MS1 predicts that Hf3TiSe6Te2 [P2/m] has a DOS within ~0.4 eV of EF of 0.243 states/eV per atom.
LDA predicts that a neutral Cd vacancy (site 3 of 4) in Cd4ZnSeTe4 [Cm] (30-atom cell, from the pure elements) (remark: doubtful: it includes the strain energy of another functional's geometry) has a defect formation energy of 2.69 eV.